Simulation summary

| Formula | Case | Functional | Remark | Result |
|---|---|---|---|---|
| N2O adsorbate on the clean (110) surface of tantalum | coverage 0.81 × 10¹⁴ cm⁻², molecular state | r²SCAN+rVV10 | at best metastable, as a reacted form is lower in r2SCAN+rVV10 | total Bader charge summed over the adsorbate atoms, net of nuclear charge -2.03 e; adsorbate-induced work function change 0.08 eV |
| bare α-Al2O3(0001) | C atom (bonded to H and 2 C) of intact adsorbed thiophene, coverage 0.73 per nm² | r²SCAN+rVV10 | - | carbon–hydrogen bond length 1.08 Å; length of the shortest carbon–carbon bond 1.36 Å; d_max(C–C) 1.43 Å; height relative to the topmost heavy atom of the surface before adsorption 2.8 Å |
| rearrangement of adsorbed Ta(NH)I2 to adsorbed Ta(HI)NI on the N-terminated (10-11) surface of ε-TaN | - | harmonic transition-state theory on rev-vdW-DF2 | this method missed its lab check on barriers | log10 of the forward rate coefficient in s⁻¹ at 200 °C -12.5; log10 of the forward rate coefficient in s⁻¹ at 300 °C -8.0; log10 of the forward rate coefficient in s⁻¹ at 400 °C -4.8; 300 °C reverse rate constant, log10(k/s⁻¹) 7.8 |
| the aqueous oxidation of the Si-Si bond of Si(SiH3)(OH)2-SiH3 (a cluster model of silicon) by peracetic acid | 3 further explicit waters, etchant at 1 mol/L, multistep oxidation | PBE0-D3(BJ)/SMD//B3LYP-D4 | this method missed its lab check | complexation free energy at 25 °C (reactant complex minus separated reactants) 8.3 kJ mol⁻¹; first transition-state Gibbs energy referenced to infinitely separated reactants (silicon–oxygen bond formation and 3 hydrogen transfers, 25 °C) 70.4 kJ mol⁻¹; free energy of the adduct intermediate relative to the isolated reactants at 25 °C 48.6 kJ mol⁻¹; Gibbs energy of the second transition state relative to the separated reactants (2 Si-O bonds form, Si-Si breaks and O-O breaks, 25 °C) 64.1 kJ/mol; G(product complex) − G(separated reactants) at 25 °C -515.6 kJ mol⁻¹ |
| w-AlN | Ru substitutional on Al, charge +1, atom: Al with 4 N at 1.88 to 1.96 Å, 4.8 Å from the defect | PBEsol ΔSCF on r²SCAN geometries | such values missed their lab check, which had only other elements | Al 2p core-electron binding energy shift (ΔCEBE) relative to the pristine lattice 0.54 eV |
| bare (111) facet of bixbyite-structured In2O3 | reaction InCl3(NH3)* + 3 H* (on O) → In vacancy holding 3 H + InCl3(NH3)(g) at a top In atom (originally bonded to 5 O), 1.78 nm² supercell | rev-vdW-DF2//r²SCAN+rVV10 | not checked against measurements; a state may be metastable; the last uptake includes an O atom's return to its site | ΔE_des of the etch product 2.49 eV |
| HCN adsorbed on the Al-terminated (110) surface of γ-TiAl | - | detailed balance with unit sticking on RPBE//rev-vdW-DF2 | the same calculation in rev-vdW-DF2 missed its lab check on binding energies | log10(k_des/s⁻¹) at 200 °C -0.1; log10(k_des/s⁻¹) at 300 °C 2.9; log10(k_des/s⁻¹) at 400 °C 5.0 |
| bare Ge(100), with buckled dimers (p(2×2)) | etch step (*Ge)2(*GeF)GeF → (*Ge)2GeF2 + *Ge (F moving from its neighbour; once the site has reacted with 1 F2), 1.28 nm² cell | r²SCAN+rVV10 | - | ZPE correction to the activation energy -0.02 eV; zero-point correction to the reaction energy -0.01 eV |
| mono-H-terminated Si(100)-(2×1) (one H bonded to each dimer atom) | etch step (*Si)2(*SiH)SiH + HCl(g) → (*Si)2(*SiH)SiCl + H2(g) (HCl replacing H), 1.18 nm² supercell | r²SCAN+rVV10 | this method missed its lab check on barriers | intrinsic barrier from the adsorbed state 1.22 eV; energy of the TS referenced to the separated reactants 1.06 eV; energy barrier of the back reaction from the adsorbed products 1.94 eV; overall activation barrier including product desorption (maximum energy increase from any state to a subsequent one) 1.22 eV |
| an extra Ru atom in amorphous TiO2 | charge 0, mean over cells' lowest sites | DD-PBE0 on r²SCAN geometries | not checked against measurements; a learned potential made the glass | solution energy relative to a free Ru atom -3.46 eV |
| hydroxylated β-Ga2O3(010) surface with 5.8 terminal and 5.8 bridging OH groups per nm² | band of the O-H stretch of hydrogen-bonded OH bonded to Ga (2 modes per cell), 1.4 nm² surface cell | rev-vdW-DF2 | - | d_avg of the bonds involved in the stretching mode 0.988 Å |
| the gas-phase reaction BiH2Et → BiH + C2H6 | - | transition-state theory on CCSD(T)//PBE0-D3(BJ) | not checked against measurements; a structure keeps a stray imaginary mode; the products need a change of spin | log10 k∞ (s⁻¹) at 200 °C -2.7; log10 k∞ (s⁻¹) at 300 °C 0.1; log10 k∞ (s⁻¹) at 400 °C 2.1 |